DFT results

Hf₂TiCN₂ [Imm2, #44], +1.5% (001) biaxial strain by LDA → density of states within about 0.2 eV of the Fermi level 0.328 states/eV per atom
AlCu [Pmmn] by TPSS (remark: doubtful: it includes the strain energy of another functional's geometry) → energy of formation -0.14 eV per atom [measured: AlCu (C2/m): formation enthalpy -9.8 kcal/mol (298 K)]